Calculated properties

At the DFT (LDA) level, the point defect Sb_Zn in ZnCd2MgTe4 (Pm) (on 1 of 4 sublattice sites) shows a calculated widest gap near the Fermi level of 0.990 eV and a calculated gap between filled and empty levels of 0.000 eV.